Calculated properties

AgNiPd2O6 in C2/m, at 300 K; r2SCAN+U; lattice heat conductivity 6.5 W/m·K; isotopically pure lattice thermal conductivity 6.6 W/m·K; lattice thermal conductivity at a crystallite size of 100 nm 5.4 W/m·K; phonon thermal diffusivity Dph 2.7 mm²/s; isochoric volumetric heat capacity 2.39 MJ/(m³ K); anharmonic phonon linewidth as a percentage of phonon frequency (weighted by heat capacity) 1.8
SnSr4Te5 in I4, No. 79, T = 300 K; r2SCAN+rVV10; lattice heat conductivity 3.1 W/m·K; isotopically pure lattice thermal conductivity 3.1 W/m·K; lattice thermal conductivity at a crystallite size of 100 nm 2.3 W/m·K; phonon thermal diffusivity Dph 2.7 mm²/s; isochoric volumetric heat capacity 1.12 MJ/(m³ K); anharmonic phonon linewidth as a percentage of phonon frequency (weighted by heat capacity) 1.8
double perovskite Sc2MnNiO6, T = 600 K; r2SCAN+U; lattice heat conductivity 2.9 W/m·K; isotopically pure lattice thermal conductivity 2.9 W/m·K; lattice thermal conductivity at a crystallite size of 100 nm 2.6 W/m·K; phonon thermal diffusivity Dph 0.76 mm²/s; isochoric volumetric heat capacity 3.88 MJ/(m³ K); anharmonic phonon linewidth as a percentage of phonon frequency (weighted by heat capacity) 5.7
As2Te5 in C2/m, at 300 K; r2SCAN+rVV10 (remark: metallic, and in good metals electrons carry most of the heat; the lattice part leaves out scattering by electrons, so may be too high); lattice heat conductivity 1.4 W/m·K; isotopically pure lattice thermal conductivity 1.4 W/m·K; lattice thermal conductivity at a crystallite size of 100 nm 1.2 W/m·K; phonon thermal diffusivity Dph 1.1 mm²/s; isochoric volumetric heat capacity 1.30 MJ/(m³ K); anharmonic phonon linewidth as a percentage of phonon frequency (weighted by heat capacity) 2.4
CoYB2 in Pnma, No. 62, T = 300 K; r2SCAN; lattice thermal conductivity (κl) along [100] 24 W/m·K; lattice thermal conductivity along the b axis 28 W/m·K; κL,c 26 W/m·K
BaSi6N8 in Imm2, No. 44, T = 600 K; r2SCAN; lattice heat conductivity 11 W/m·K; isotopically pure lattice thermal conductivity 11 W/m·K; lattice thermal conductivity at a crystallite size of 100 nm 7.4 W/m·K; phonon thermal diffusivity Dph 3.6 mm²/s; isochoric volumetric heat capacity 2.91 MJ/(m³ K); anharmonic phonon linewidth as a percentage of phonon frequency (weighted by heat capacity) 1.1
HfSr4O6 in R-3c, No. 167, T = 600 K; r2SCAN; lattice heat conductivity 1.7 W/m·K; isotopically pure lattice thermal conductivity 1.7 W/m·K; lattice thermal conductivity at a crystallite size of 100 nm 1.5 W/m·K; phonon thermal diffusivity Dph 0.67 mm²/s; isochoric volumetric heat capacity 2.54 MJ/(m³ K); anharmonic phonon linewidth as a percentage of phonon frequency (weighted by heat capacity) 6.4
Mg11Ba6F34 in P-1, No. 2, T = 300 K; r2SCAN; lattice heat conductivity 1.8 W/m·K; isotopically pure lattice thermal conductivity 1.8 W/m·K; lattice thermal conductivity at a crystallite size of 100 nm 1.5 W/m·K; phonon thermal diffusivity Dph 0.67 mm²/s; isochoric volumetric heat capacity 2.66 MJ/(m³ K); anharmonic phonon linewidth as a percentage of phonon frequency (weighted by heat capacity) 3.4